Calculated properties

When IrCu (space group P-6m2) ((0001) plane strained biaxially by +0.75%) is calculated with GGA-PBE, the frequency of the lowest Γ-point optical mode (negative values denote imaginary frequencies) is 98.68 cm⁻¹.
When Sc2MgHfO6 (space group R-3) (at p = 3 GPa) is calculated with r²SCAN, the cell volume per atom is 11.8 Å^3/atom.
When MnPt3Ni2 (space group P2/m) is calculated with PET-OMat-S (machine-learned potential), the frequency of the lowest Γ-point optical mode (negative values denote imaginary frequencies) is 71.91 cm⁻¹.
When Pb2ZrNbO6 (space group Fm-3m) is calculated with MACE-MPA-0 (machine-learned potential), the isotropic shear modulus μ (Hill approximation) is 44.47 GPa, the VRH-averaged elastic modulus E is 121.9 GPa, the elastic constant C11 is 264.8 GPa, the elastic constant C12 is 103.8 GPa and the elastic constant C44 is 29.23 GPa.
We ran HSE06@PBE on K2AgGaCl6 (space group Fm-3m) ((111) plane strained biaxially by -1%) and found that its theoretical band-gap energy is 2.04 eV.
We ran SevenNet-l3i5+D3(BJ) (machine-learned potential) on Ag2CdGeSe4 (space group I-42m) and found that its frequency of the lowest Γ-point optical mode (negative values denote imaginary frequencies) is 18.04 cm⁻¹.
We ran r2SCAN+rVV10 on Pb3Zr2TiO9 (space group Amm2) (-4.5% biaxial strain in the (100) plane) and found that its theoretical Eg (direct) is 2.926 eV.
We ran GGA-PBEsol on PbSi4C3Ge2 (space group P3m1) (remark: doubtful: the k-mesh, or the interpolation on it, may be too coarse) and found that its avg. NN distance rNN is 2.114 Å and its average Pb-site bond length (10 nearest neighbors) is 3.172 Å.
When ZrPbS (space group P4/nmm) (at 1 GPa) is calculated with GGA-PBEsol, the cell volume per atom is 21.2 Å^3/atom.
When Ag2HfMoF12 (space group Cmmm) ([010] axis strained uniaxially by -1%) is calculated with PBE0 (remark: doubtful: the step to a band edge, which was taken from another method's bands, may not hold here), the theoretical Eg (direct) is 1.425 eV.
We ran AM05 on PtPd2NiGe4 (space group Pm) ((001) biaxial strain, ε∥ = +1%, ε⊥ = 0) and found that its average DOS within approximately ±0.2 eV of the Fermi level is 0.323 states/eV per atom.
When MnCoNi6 (space group P4/mmm) ([110] axis strained uniaxially by -2%) is calculated with MEAM (force field), the cell volume per atom is 11.0 Å^3/atom.
When Al3NPAs (space group P3m1) ((0001) plane strained biaxially by -1%) is calculated with GGA-PBEsol, the frequency of the lowest Γ-point optical mode (negative values denote imaginary frequencies) is 72.74 cm⁻¹.
When Pb4GeSn3 (space group P2) ([001] axis strained uniaxially by +1%) is calculated with GGA-PBEsol, the average DOS within approximately ±0.2 eV of the Fermi level is 0.176 states/eV per atom, the strain energy Es is 0.374 meV per atom and the uniaxial stress (+ tensile, − compressive) is 0.319 GPa.
When Hf2ZrTi3H6 (space group Pm) is calculated with GGA-PBE, the min. H–1NN distance is 1.865 Å and the longest H bond length in the first coordination shell is 2.417 Å.
When InW3 (space group Fm-3m) is calculated with GGA-PBEsol, the formation enthalpy is 0.57 eV atom⁻¹.
When AuAgSn3 (space group C2) is calculated with LDA (remark: doubtful: it includes the strain energy of another functional's geometry), the formation enthalpy is -0.03 eV atom⁻¹.
When Li2InPb (space group Fm-3m) (+3% biaxial strain in the (001) plane, other dimensions held) is calculated with GGA-PBEsol, the theoretical band-gap energy is 0.00 eV.
We ran r²SCAN on Co2PtGe (space group Fm-3m) and found that its average DOS within approximately ±0.2 eV of the Fermi level is 0.892 states/eV per atom, its mean Fermi velocity ⟨vF⟩ is 3.355 10⁵ m/s, its spin polarization ratio near the Fermi energy is -56.97 % and its maximum spin magnetic moment on a single atom is 1.636 μ_B.
We ran GGA-PBEsol on LiGaO2 (space group P41212) (remark: without LO-TO splitting) and found that its highest-frequency Γ mode without LO–TO splitting is 725 cm⁻¹.
When LuMn2Fe2Ge2 (space group P21212) is calculated with GGA-PBE, the net spin moment is 0.00 Bohr magnetons per atom.
We ran LAK on Ta3NbO10 (space group Pm) (shear strain of +3% between the [100] and [001] directions) and found that its theoretical Eg (direct) is 3.248 eV.
We ran LDA on Zr2Ti3N5 (space group R-3m) (shear strain of +4.5% between the [0001] and [1-100] directions) and found that its average DOS within approximately ±0.2 eV of the Fermi level is 0.372 states/eV per atom, its strain energy Es is 14.53 meV per atom and its τ_shear is 10.34 GPa.
When beta′-molybdenum trioxide ((001) plane strained biaxially by +0.5%) is calculated with r²SCAN, the strain energy Es is 0.227 meV per atom and the average in-plane stress (tensile positive) is 0.529 GPa.
When Sc2GaN3 (space group P-3m1) (-1% biaxial strain in the (0001) plane) is calculated with GGA-PBEsol, the frequency of the lowest Γ-point optical mode (negative values denote imaginary frequencies) is 123.8 cm⁻¹, the mean clamped-ion dielectric constant is 9.726 and the polarization-averaged long-wavelength refractive index is 3.119.
When CuSn3O4 (space group P4mm) (+3% biaxial strain in the (100) plane) is calculated with LDA, the theoretical band-gap energy is 0.00 eV.
When CuNi (space group R-3m) (on the lattice of PdNi) is calculated with PW91, the mean Fermi velocity ⟨vF⟩ is 3.019 10⁵ m/s and the maximum spin magnetic moment on a single atom is 0.308 μ_B.
When strontium hafnate (space group R3m) is calculated with PET-MAD-S 1.6+D3(BJ) (machine-learned potential) (remark: without LO-TO splitting), the highest-frequency Γ mode without LO–TO splitting is 600 cm⁻¹.
We ran LDA on Ge2SbGaTe5 (space group P3m1) ((0001) plane strained biaxially by +1%) and found that its strain energy Es is 0.983 meV per atom and its average in-plane stress (tensile positive) is 0.671 GPa.
We ran WC on a 2D sheet of BiSbSe3 (remark: without LO-TO splitting) and found that its highest-frequency Γ mode without LO–TO splitting is 206 cm⁻¹.
When PtSnV2Se8 (space group P3m1) (+2% biaxial strain in the (0001) plane) is calculated with rev-vdW-DF2, the cell parameter a is 3.720 Å, the c is 22.48 Å, the ρ_calc is 6.454 g/cm³, the avg. NN distance rNN is 2.588 Å, the min. Se–1NN distance is 2.522 Å and the longest Se bond length in the first coordination shell is 2.713 Å.
We ran r²SCAN on Zr4WC5 (space group R-3m) ((0001) plane strained biaxially by -1%) and found that its average DOS within approximately ±0.2 eV of the Fermi level is 0.203 states/eV per atom, its strain energy Es is 4.410 meV per atom and its average in-plane stress (tensile positive) is -5.698 GPa.